At the PBE level, La2PbTiO6 (R-3, no. 148) (+3.6% equibiaxial strain in (0001), other strain components zero) shows a CBM effective mass of 2.82 m_0. According to PBEsol, KLiTa2O6 (R3) has a CBM effective mass of 0.71 m_0. According to LDA, MgMnSSe (Pmm2) (remark: not the ground state) has a CBM effective mass of 1.34 m_0. At the r2SCAN level, LaScAl2O6 (P-3m1, no. 164) shows a CBM effective mass of 2.33 m_0. According to PBEsol, tetragonal PbTiO3 (P4mm, no. 99) (under uniaxial strain of -0.8% in the [110] direction) (remark: doubtful) has a CBM effective mass of 0.84 m_0. According to PBE+D3(BJ), Cs2NaAlCl6 (Fm-3m, no. 225) has a CBM effective mass of 0.44 m_0. At the LAK level, TiPtS4 (P2/m, no. 10) (remark: doubtful) shows a CBM effective mass of 0.56 m_0. At the PBEsol level, GaAl2As3 (Imm2, no. 44) (uniaxially strained by -3.6% along [100], zero transverse strain) (remark: doubtful) shows a CBM effective mass of 0.31 m_0.